| Compound | Case | Method | Remark | Result |
|---|---|---|---|---|
| the reaction HCOOH* → CHOH* + O* on Ru(0001) precovered with 1.3 hfac per nm² | 1.59 nm² cell, hfac: hexafluoroacetylacetonate | optB88-vdW//rev-vdW-DF2 | the same calculation in rev-vdW-DF2 missed its lab check on clean surfaces' barriers | reverse activation barrier from the separately adsorbed products 1.42 eV |
| the reaction Al(CH3)3* → Al(CH3)2* + CH3* on Al-terminated Al3Ta(110) precovered with 3.6 N(CH3)2 per nm² | 1.4 nm² cell | rev-vdW-DF2 | this method missed its lab check on clean surfaces' barriers; the layer rearranges into a higher form than its reference, and a lower one may exist; the saddle has no imaginary mode on a rigid slab; the barrier may be too low, as DFT didn't follow the whole path; the saddle is mainly another motion than the bond's breaking | reverse activation barrier from the separately adsorbed products 1.04 eV |
| reaction H2* + I* → HI* + H* on Al-terminated Al3Ti(110) precovered with 6.4 I per nm² | 1.4 nm² of surface per periodic cell | r²SCAN+rVV10//rev-vdW-DF2 | the same calculation in rev-vdW-DF2 missed its lab check on clean surfaces' barriers; the layer has a lower arrangement that the search missed; the surface itself rearranges; a reactant or product has no intact minimum | reverse activation barrier from the separately adsorbed products 0.98 eV |
| H loss from Si2H6* to give SiH3SiH2* and H* on the Si-terminated (10-12) facet of TaSi2 already carrying 7.9 Br adatoms per nm² | 1.53 nm² of surface per periodic cell | RPBE//rev-vdW-DF2 | the surface itself rearranges; an adsorbed state may be short-lived; the layer has a lower arrangement that the search missed; the saddle has no imaginary mode on a rigid slab; the layer rearranges into a higher form than its reference, and a lower one may exist; may include a further rebuilding of the surface; DFT didn't follow the whole path | reverse activation barrier from the separately adsorbed products 0.62 eV |
| step SiH4* + Cl* → SiH3* + HCl* on Rh(211) with a preadsorbed Cl coverage of 5.6 nm⁻² | 1.07 nm² of surface per periodic cell | rev-vdW-DF2 | this method missed its lab check on clean surfaces' barriers; an adsorbed state may be short-lived; only an estimate, as no saddle converged | reverse activation barrier from the separately adsorbed products 2.09 eV |
| HCN* → CN* + H* on Si-terminated Mo3Si(110) with 17.7 Si/nm² preadsorbed | 1.35 nm² of surface per periodic cell | RPBE//rev-vdW-DF2 | the surface itself rearranges; the layer rearranges into a lower form than its reference; the search may have missed a lower arrangement of the layer; the saddle is mainly another motion than the bond's breaking | reverse activation barrier from the separately adsorbed products 0.49 eV |
| the reaction Si3H8* → SiH3SiH2* + SiH3* on Si-terminated IrSi(011) (axes b < a < c) precovered with 5.1 F per nm² | 1.57 nm² cell | RPBE//rev-vdW-DF2 | a bond is so stretched that an adsorbate may be little more than its pieces; the surface itself rearranges; only an estimate, as no saddle converged; further bonds break past the saddle | reverse activation barrier from the separately adsorbed products 2.68 eV |
| reaction SiH2I2* → SiH2I* + I* on Ni-terminated δ-Ni2Si(100) (axes b < a < c) precovered with 2.9 CH2CHCH2 per nm² | 1.05 nm² of surface per periodic cell | rev-vdW-DF2 | this method missed its lab check on clean surfaces' barriers; the layer rearranges into a higher form than its reference, and a lower one may exist; the barrier may be too high, as the path starts above the reactants' lowest state; the saddle has no imaginary mode on a rigid slab; the barrier may be too low, as DFT didn't follow the whole path | reverse activation barrier from the separately adsorbed products 1.50 eV |
| the reaction CH3OH* → CH3O* + H* on Mo(321) precovered with 10.8 F per nm² | 1.11 nm² cell | RPBE//rev-vdW-DF2 | - | reverse activation barrier from the separately adsorbed products 1.25 eV; energy of the transition state less that on the clean surface, both relative to the gas 0.94 eV |
| AlH(CH3)2* → AlH(CH3)* + CH3* on Al/Ir-terminated IrAl(110) with 15.6 Ir/nm² preadsorbed | 1.02 nm² of surface per periodic cell | r²SCAN+rVV10//rev-vdW-DF2 | the same calculation in rev-vdW-DF2 missed its lab check on clean surfaces' barriers; a bond is so stretched that an adsorbate may be little more than its pieces; an adsorbed state may be short-lived; further bonds break past the saddle | reverse activation barrier from the separately adsorbed products 1.08 eV |
| SiH3Cl(ads) → SiH3(ads) + Cl(ads) on Si-terminated CoSi2(111), iPr-amd-precovered at 1.3 nm⁻² | 1.49 nm² cell, iPr-amd: N,N'-diisopropylacetamidinate | RPBE//rev-vdW-DF2 | - | reverse activation barrier from the separately adsorbed products 1.89 eV; energy of the transition state relative to the gas-phase reactant 1.86 eV |
| the reaction Al(CH3)2Cl* → Al(CH3)2* + Cl* on Al/Co-terminated CoAl(110) precovered with 14.3 Al per nm² | 0.91 nm² cell | rev-vdW-DF2 | this method missed its lab check on clean surfaces' barriers; an adsorbed state may be short-lived; further bonds break past the saddle | reverse activation barrier from the separately adsorbed products 0.04 eV |
| reaction Si3H8* → SiH3SiH2* + SiH3* on Ni/Si-terminated NiSi(111) precovered with 1.9 dmap per nm² | 1.54 nm² cell, dmap: 1-dimethylamino-2-propoxide | optB88-vdW//rev-vdW-DF2 | the same calculation in rev-vdW-DF2 missed its lab check on clean surfaces' barriers; the layer has a lower arrangement that the search missed; getting through the layer probably has a higher barrier; only an estimate, as no saddle converged | reverse activation barrier from the separately adsorbed products 1.94 eV; energy of the transition state relative to the gas-phase reactant -0.06 eV |
| the reaction Si2H6* → SiH3SiH2* + H* on Co/Si-terminated CoSi(100) precovered with 3.4 CH2CHCH2 per nm² | 1.17 nm² cell | r²SCAN+rVV10//rev-vdW-DF2 | the same calculation in rev-vdW-DF2 missed its lab check on clean surfaces' barriers; the layer rearranges into a higher form than its reference, and a lower one may exist; the slab's lower magnetic state isn't used | reverse activation barrier from the separately adsorbed products 0.03 eV; energy of the transition state relative to the gas-phase reactant -2.02 eV; energy of the transition state less that on the clean surface, both relative to the gas 0.44 eV |
| adsorbed CuI splitting into Cu* and I* on the Al-terminated θ-CuAl2 (001) facet precovered with 6.2 C2H5 per nm² | 1.46 nm² of surface per periodic cell | RPBE//rev-vdW-DF2 | the surface itself rearranges; the layer rearranges into a lower form than its reference; an adsorbed atom has sunk below the surface; the layer has a lower arrangement that the search missed; the barrier may be too high, as the path starts above the reactants' lowest state; the saddle has no imaginary mode on a rigid slab | reverse activation barrier from the separately adsorbed products 0.70 eV |
| reaction Si2H6* → 2 SiH3* on Si-terminated NbSi2(10-12) precovered with 3.9 N(CH3)2 per nm² | 1.53 nm² of surface per periodic cell | optB88-vdW//rev-vdW-DF2 | the same calculation in rev-vdW-DF2 missed its lab check on clean surfaces' barriers; the layer rearranges into a higher form than its reference, and a lower one may exist; an earlier saddle may be higher | reverse activation barrier from the separately adsorbed products 1.02 eV; energy of the transition state relative to the gas-phase reactant 0.11 eV |
| reaction SiH4(a) + F(a) → SiH3(a) + HF(a) on Si-terminated (112) tetragonal WSi2 precovered to 16.9 F per nm² | 1.24 nm² of surface per periodic cell | rev-vdW-DF2 | this method missed its lab check on clean surfaces' barriers; the surface itself rearranges; the layer rearranges into a higher form than its reference, and a lower one may exist; the layer has a lower arrangement that the search missed; may include a further rebuilding of the surface | reverse activation barrier from the separately adsorbed products 1.41 eV |
| the reaction CH3CH2I* → CH3CHI* + H* on Ir(111) precovered with 2.9 CH2CHCH2 per nm² | 1.03 nm² cell | RPBE//rev-vdW-DF2 | the layer rearranges into a higher form than its reference, and a lower one may exist | reverse activation barrier from the separately adsorbed products 0.99 eV; energy of the transition state less that on the clean surface, both relative to the gas 1.32 eV |